DFT results

MACE-MPA-0 (machine-learned potential) run on InGaP2 in P-4m2, Al substituting for Ga (site 3 of 3), 1 in 8 finished: energy of substitution = -0.4 eV
BLYP run on Ni₁₄VGe in P4/mmm finished: near-Fermi-level density of states (DOS, window half-width ≈ 0.4 eV) = 1.385 states/eV per atom, spin polarisation near the Fermi level = -33.68 %, max. atomic spin moment ms = 0.554 μB
GGA-PBEsol run on SrTl in Pm-3m, (110) surface, 14.2 Å film finished: near-Fermi-level density of states (DOS, window half-width ≈ 0.2 eV) = 0.612 states/eV per atom
optB88-vdW run on InCu₂Mg in P6₃/mmc, nickel replacing copper (NiCu), 1 in 12 (remark: doubtful: it includes the strain energy of another functional's geometry) finished: energy of substitution = -0.2 eV
HSE06+D3(BJ) run on Hf2Ti2VSe10 in C2/m finished: net spin moment = 0.1 μB per atom
HSE06 run on HgAgSCl in Pmma finished: calculated band-gap energy = 2.6 eV
HSE06 run on antiperovskite SnSr₃O finished: cell volume per atom = 27 Å3/atom
SevenNet-0 (machine-learned potential) run on Ga₂CoFe₄ in R3̄m, manganese replacing iron (MnFe) (next to 3 Co, 7 Fe and 4 Ga), 1 in 16 finished: energy of substitution = 0.3 eV
HISS run on TiNbO4 in I41md, (110) surface, 9.4 Å film (remark: doubtful: this k-mesh is coarse for a metal) finished: conduction band minimum below the vacuum level = 4.1 eV
HSE06 run on Cd4Al6O12S in I-43m, neutral Al vacancy, 46-atom cell finished: calculated largest spacing between adjacent energy levels near the Fermi level = 1.500 eV, calculated electronic gap between occupied and empty levels = 1.309 eV, M_tot per cell = 3 μB, max. atomic spin moment ms = 0.621 μB
GGA-PBEsol run on MnAuAg in I4mm, (100) surface, 6.6 Å film finished: work function = 4.3 eV
LDA run on (101̄1)-oriented Ni₂Co₃ surface in R3̄m, 4.2 Å film finished: net spin moment = 1.3 μB per atom
r²SCAN+D3(BJ) run on Hg₂CdTe₃ in P3m1, neutral cadmium vacancy (VCd) (site 1 of 2), 36-atom cell, from the pure elements (remark: doubtful: it includes the strain energy of another functional's geometry) finished: defect formation energy = 2.6 eV
GAM run on (100)-oriented AuIrTi surface in C2/m, 4.4 Å film (remark: doubtful: it includes the strain energy of another functional's geometry) finished: surface energy = 1.6 J/m²
MS0 run on Sn₃TeO₄Br₂ in Amm2 finished: me* = 0.33 mₑ
r²SCAN run on Cu₂NiTi in P4/nmm finished: lattice parameter along the a axis = 3.075 angstrom, c-axis length = 10.51 angstrom, mass per unit volume = 7.813 g/cm³, mean distance to the closest neighbouring atom = 2.486 angstrom, closest atom–atom distance = 2.476 angstrom
r²SCAN run on InGa3AlN5 in R3m finished: lattice parameter along the a axis = 3.225 angstrom, c-axis length = 39.90 angstrom
GAM run on CuIrBa₂O₆ in I4/m, potassium replacing barium (KBa), 1 in 6 (remark: not the ground state) finished: near-Fermi-level density of states (DOS, window half-width ≈ 0.4 eV) = 0.702 states/eV per atom, spin polarisation near the Fermi level = 3.55 %, M_tot per cell = 3.826 μB, max. atomic spin moment ms = 1.235 μB
GGA-PBEsol run on Mg4IrPtSi2 in P-6m2, (11-20) surface, 8.4 Å film finished: work function = 4.2 eV
rVV10 run on (110)-oriented Ag₈Rh surface in I4/mmm, 12.0 Å film finished: work function = 4.6 eV
GGA-PBEsol run on HfRhAs in Pnma, (001) surface, 11.3 Å film finished: surface energy = 2.3 J/m²
r²SCAN run on Al₃Ga₃P₅As in P2, neutral phosphorus-on-aluminum antisite (PAl) (next to 1 As and 3 P), 24-atom cell (remark: doubtful) finished: M_tot per cell = 0.248 μB, max. atomic spin moment ms = 0.042 μB
LDA run on AlLiCs₂Cl₆ in Fm3̄m, cadmium replacing aluminum (CdAl), 1 in 4 (remark: doubtful: the moment doesn't fit the electron count, so bands are partly filled on this k-mesh) finished: M_tot per cell = 0.762 μB, max. atomic spin moment ms = 0.039 μB
GGA-PBEsol run on Al₂GaIn₃As₅P in Cm finished: cell volume per atom = 25 Å3/atom